| compound | space group | theory | Si–neighbour distance averaged over the 11 closest atoms [Å] | Sn–neighbour distance averaged over the 11 closest atoms [Å] |
|---|---|---|---|---|
| ordered CoGe1.5Sn0.25Si0.25 | Cm | r²SCAN | 2.702 | 2.787 |